DFT results

Compound & Space group & Case & Method & Remark & Result \\
\hline
amorphous HfO$_{2}$ with an areal OH density of 6.7 groups/nm² & - & reaction O-H* + O-HfCl3* → (O)2HfCl2* + HCl (later ligand exchange; following O-H* + HfCl4 → O-HfCl3* + HCl; the grafted Hf is bonded to one O and one OH of the surface), 1.19 nm² surface cell & rev-vdW-DF2//r2SCAN+rVV10 & r2SCAN+rVV10 missed its lab check on barriers; a higher saddle may lie on the way; may be largely strain; one patch of a glass that a learned potential made & activation barrier 0.90 eV; reverse barrier (from the adsorbed products) 0.25 eV; overall barrier (largest rise from any state to a later one, desorption included) 1.05 eV \\
alpha-quartz silica & P3$_{2}$21 & S-Zr pair ($\mathrm{S_{O}}$–$\mathrm{Zr_{Si}}$), charge +3, spin 1/2, about C1 symmetry, nucleus: O with 1 Si at 1.66 Å and 1 Zr at 1.88 Å, 2.92 Å from the atom with the most spin & DD-PBE0 on HSE06 geometries & - & isotropic ¹⁷O hyperfine coupling a -8.06 MHz; axial ¹⁷O hyperfine coupling b (A∥ = a + 2b) -2.39 MHz; quadrupole coupling eQVzz/h of ¹⁷O -2.91 MHz; net spin on the atom (in its Voronoi cell) 0.020 electrons \\
silicon-I & - & N-O pair ($\mathrm{N_{Si}}$–$\mathrm{O_{i}}$), total magnetic moment 0 μB for q = +1 and 1 μB for q = 0 & DD-r2SCAN & - & mass-weighted displacement ΔQ between the charge states (+1/0) 4.87 amu^½ Å; largest displacement of an atom between the charge states (+1/0) 0.61 Å \\